DFT results

bare Ru(0001) surface, P atom (bonded to 3 Ru of the surface) of reacted PCl3 (split into P (on Ru) and 3 × Cl (on Ru)), coverage 0.99 × 10¹⁴ cm⁻² | r2SCAN+rVV10 (remark: other products may be lower) | shortest bond length P-Ru (to the surface) 2.28 Å | longest bond length P-Ru (to the surface) 2.29 Å | height above the adsorbate-free surface's top heavy atom 1.6 Å